Calculated properties

We ran PBEsol ΔSCF on r2SCAN+rVV10 geometries on a C atom (in C2H5S; bonded to 3 H and C) of reacted EtSH (split into C2H5S (on Al) and H (on N)) on AlN(10-10) (clean surface) (coverage 1.08 per nm²) (remark: its lab check passed, but had no case like this; other products may be lower) and found that its core-level C 1s binding energy (from the vacuum level of the adsorbate-free surface, calibrated to one measured line) is 289.61 eV. When a C atom (bonded to 2 H and O, and to Rh of the surface) of intact adsorbed HCHO on adsorbate-free Rh(111) (coverage 1.01 per nm²) is calculated with r2SCAN ΔSCF on r2SCAN+rVV10 geometries, the core-level C 1s binding energy (from the Fermi level, calibrated to one measured line) is 284.33 eV. When a C atom (in C9H23HfN3; bonded to 2 H, N and C; one of 2 alike) of the adsorbed product of the step O-Hf(NEtMe)3* + H → O-Hf(NEtMe)2(NMeCHMe)* + H2 (earlier: Hf(NEtMe)4 binds at O-H and loses NEtMe as HNEtMe) on SiO2(101) (α-cristobalite, single SiOH: 4.9 nm⁻²) (coverage 0.61 per nm²) is calculated with HSE06 ΔSCF on r2SCAN+rVV10 geometries (remark: its lab check passed, but had no case like this; the product may have lower forms), the core-level C 1s binding energy (from the vacuum level of the adsorbate-free surface, calibrated to one measured line) is 290.54 eV. When a C atom (bonded to 2 H, N and C) of intact adsorbed BuNH2 on amorphous Si3N4 with NH2 and NH surface densities of 4.3 and 4.3 nm⁻², respectively (coverage 0.86 per nm²) is calculated with PBEsol ΔSCF on r2SCAN+rVV10 geometries (remark: its lab check passed, but had no case like this; one small patch, and a learned potential made the glass; the surface is metastable, as it has a lower form; a bond of the surface opens), the core-level C 1s binding energy (from the vacuum level of the adsorbate-free surface, calibrated to one measured line) is 290.95 eV. When a C atom (in C5H9N2, which has no bond to the surface; bonded to H and 2 N) of reacted 1,3-dimethylimidazol-2-ylidene (turned into C5H9N2 (with H from the slab, with no bond to the surface)) on TiN(111) with a complete O monolayer at the would-be N positions and 1/3 ML of H bound to O (coverage 1.08 per nm²) is calculated with PBEsol ΔSCF on r2SCAN+rVV10 geometries (remark: its lab check passed, but had no case like this; an idealized termination; other products may be lower; a charge-transfer final state, so the main line may lie higher), the core-level C 1s binding energy (from the Fermi level, calibrated to one measured line) is 286.95 eV. When a C atom (bonded to 3 C and Ru; one of 3 alike) of intact adsorbed (2,4-dimethylpentadienyl)(ethylcyclopentadienyl)ruthenium on adsorbate-free W(110) (coverage 0.88 per nm²) is calculated with r2SCAN ΔSCF on r2SCAN+rVV10 geometries (remark: its lab check passed, but had no case like this; partly dissociated, with a bond stretched by over 18%), the core-level C 1s binding energy (from the Fermi level, calibrated to one measured line) is 284.95 eV. We ran RPBE ΔSCF on r2SCAN+rVV10 geometries on a C atom (in C3H9Si; bonded to 3 H and Si; one of 3 alike) of the adsorbed product of the step SiHMe3 → SiMe3* + H* on adsorbate-free Ir(111) (coverage 0.98 per nm²) (remark: its lab check passed, but had no case like this; the product may have lower forms) and found that its core-level C 1s binding energy (from the Fermi level, calibrated to one measured line) is 282.95 eV. When a C atom (bonded to 3 H and Si, and to Mo of the surface; one of 2 alike) of intact adsorbed SiMe3(NHSiMe3) on adsorbate-free Mo(110) (coverage 0.89 per nm²) is calculated with PBEsol ΔSCF on r2SCAN+rVV10 geometries (remark: its lab check passed, but had no case like this), the core-level C 1s binding energy (from the Fermi level, calibrated to one measured line) is 284.07 eV. When a C atom (in C2H5O2; bonded to H, 2 O and C) of reacted acetic acid (turned into C2H5O2 (with H from the slab, on Si)) on hydrogen-passivated Si(111) surface with one H per outermost Si atom (coverage 0.87 per nm²) is calculated with HSE06 ΔSCF on r2SCAN+rVV10 geometries (remark: other products may be lower), the core-level C 1s binding energy (from the vacuum level of the adsorbate-free surface, calibrated to one measured line) is 292.71 eV. When a C atom (in C6H15HfN2; bonded to 2 H, N and C) of the adsorbed product of the step O-Hf(NEtMe)3* → O-Hf(NEtMe)(NMeCHMe)* + HNEtMe (earlier: Hf(NEtMe)4 binds at O-H and loses NEtMe as HNEtMe) on OH-terminated m-HfO2(-111) (terminal OH: 2.3 nm⁻², bridging OH: 2.3 nm⁻²) (coverage 0.76 per nm²) is calculated with r2SCAN ΔSCF on r2SCAN+rVV10 geometries (remark: its lab check passed, but had no case like this; the product may have lower forms), the core-level C 1s binding energy (from the vacuum level of the adsorbate-free surface, calibrated to one measured line) is 290.74 eV. We ran r2SCAN ΔSCF on r2SCAN+rVV10 geometries on a C atom (in C2H5; bonded to 3 H and C; one of 2 alike) of reacted GaEt3 (split into C2H5Ga (on Ru) and 2 × C2H5 (on Ru)) on bare Ru(0001) (coverage 0.99 per nm²) (remark: its lab check passed, but had no case like this; other products may be lower) and found that its core-level C 1s binding energy (from the Fermi level, calibrated to one measured line) is 284.66 eV. When a C atom (bonded to 3 H and C) of intact adsorbed acetic acid on hydroxylated monoclinic ZrO2(-111), with 4.5 bridging OH per nm² (coverage 0.75 per nm²) is calculated with r2SCAN ΔSCF on r2SCAN+rVV10 geometries (remark: its lab check passed, but had no case like this; at best metastable, as a reacted form is lower; a bond of the surface opens), the core-level C 1s binding energy (from the vacuum level of the adsorbate-free surface, calibrated to one measured line) is 290.27 eV. We ran PBEsol ΔSCF on r2SCAN+rVV10 geometries on a C atom (bonded to H, 2 C and Hf; one of 5 alike) of intact adsorbed HfCp(NMe2)3 on clean amorphous InGaZnO4 (coverage 0.86 per nm²) (remark: its lab check passed, but had no case like this; one small patch, and a learned potential made the glass) and found that its core-level C 1s binding energy (from the vacuum level of the adsorbate-free surface, calibrated to one measured line) is 290.76 eV. We ran r2SCAN ΔSCF on r2SCAN+rVV10 geometries on a C atom (bonded to 2 H and 2 C) of gaseous propionic acid (EtCOOH) (isolated molecule) and found that its core-level C 1s binding energy (from the vacuum level, calibrated to one measured line) is 291.43 eV, its core-level C 1s binding-energy shift (relative to C bonded to 4 H in gaseous CH4) is 0.59 eV, its initial-state part of the C 1s shift (relative to C bonded to 4 H in gaseous CH4) is 1.19 eV and its final-state (screening) part of the C 1s shift (relative to C bonded to 4 H in gaseous CH4) is -0.60 eV. When a C atom (bonded to 2 H, C and Si) of gaseous (3-aminopropyl)triethoxysilane (APTES) (isolated molecule) is calculated with RPBE ΔSCF on r2SCAN+rVV10 geometries, the core-level C 1s binding energy (from the vacuum level, calibrated to one measured line) is 289.42 eV and the core-level C 1s binding-energy shift (relative to C bonded to 4 H in gaseous CH4) is -1.42 eV. We ran PBEsol ΔSCF on r2SCAN+rVV10 geometries on a C atom (in CH3; bonded to 3 H, and to Al of the surface) of reacted InMe3 (split into C2H6In (on O) and CH3 (on Al)) on amorphous Al2O3 bearing 7.2 OH groups per square nanometer (coverage 0.90 per nm²) (remark: its lab check passed, but had no case like this; one small patch, and a learned potential made the glass; the surface is metastable, as it has a lower form; other products may be lower) and found that its core-level C 1s binding energy (from the vacuum level of the adsorbate-free surface, calibrated to one measured line) is 287.93 eV. When a C atom (bonded to 3 H and N; one of 4 alike) of gaseous tetramethylethylenediamine (tmeda) (isolated molecule) is calculated with RPBE ΔSCF on r2SCAN+rVV10 geometries, the core-level C 1s binding energy (from the vacuum level, calibrated to one measured line) is 291.10 eV and the core-level C 1s binding-energy shift (relative to C bonded to 4 H in gaseous CH4) is 0.25 eV. When a C atom (in C4H11NSi; bonded to 2 H, N and C; one of 2 alike) of reacted SiH3(NEt2) (split into C4H11NSi (on Al and Ru) and 2 × H (on Ru)) on RuAl(110) (clean surface) (coverage 1.00 per nm²) is calculated with PBEsol ΔSCF on r2SCAN+rVV10 geometries (remark: its lab check passed, but had no case like this; other products may be lower), the core-level C 1s binding energy (from the Fermi level, calibrated to one measured line) is 285.36 eV. We ran LAK ΔSCF on r2SCAN geometries on the mean line of the regular C atoms inside the electrode in a stack of TaC(001)/monoclinic HfO2(001)/TaC(001) (remark: one small model of the interface) and found that its core-level C 1s binding energy (from the Fermi level, calibrated to one measured line) is 283.03 eV. When a C atom (bonded to O and 2 C, and to Co of the surface) of intact adsorbed acetylacetone (enol) on bare CoSi2(111) slab whose topmost trilayer is Si–Co–Si (coverage 0.91 per nm²) is calculated with r2SCAN ΔSCF on r2SCAN+rVV10 geometries (remark: its lab check passed, but had no case like this), the core-level C 1s binding energy (from the Fermi level, calibrated to one measured line) is 285.30 eV. We ran RPBE ΔSCF on r2SCAN+rVV10 geometries on a C atom (bonded to H and 3 C) of gaseous isobutane (isolated molecule) and found that its core-level C 1s binding energy (from the vacuum level, calibrated to one measured line) is 290.63 eV and its core-level C 1s binding-energy shift (relative to C bonded to 4 H in gaseous CH4) is -0.21 eV. When a surface C atom (bonded to 3 C; level with the surface's top heavy atom; one of 16 alike) of bare diamond(100), with symmetric dimers (2×1) is calculated with PBEsol ΔSCF on r2SCAN+rVV10 geometries (remark: less sure, as electrons probably drifted into a level that the hole pulls down), the core-level C 1s binding energy (from the vacuum level, calibrated to one measured line) is 289.94 eV and the core-level C 1s binding-energy shift (relative to the substrate's own line) is -1.12 eV. When a C atom (in C8H21N2Si; bonded to N and 3 C; one of 2 alike) of reacted SiH2(NHtBu)2 (split into C8H21N2Si (on Si and Ti) and H (on Si)) on clean C54-TiSi2(001) (coverage 0.64 per nm²) is calculated with r2SCAN ΔSCF on r2SCAN+rVV10 geometries (remark: its lab check passed, but had no case like this; the thin slab distorts; the surface is metastable, as it has a lower form; other products may be lower; the hole is probably overscreened in this small cell), the core-level C 1s binding energy (from the Fermi level, calibrated to one measured line) is 286.84 eV.